We ran TM on BaSrCo₄P₈ (P4/mmm) and found that its reflectance at 589 nm is 45.54 %, its refractive index at 589 nm is 2.980, its extinction coefficient k at 589 nm is 2.459, its refractive index at 193 nm is 2.140 and its extinction coefficient k at 193 nm is 1.778.
When SnPt₂S₂Se₄ (P3m1) (+1.2% axial strain in the [11̄00] direction) is calculated with r2SCAN+D3(BJ), the mean strain normal to the load axis is -0.497 %.